When PbSn₂S₃ [P3̄m1] (at the lattice parameters of PbSn₂Se₃) is calculated with GGA-PBEsol (remark: without LO-TO splitting), the top optical phonon is 207 cm-1.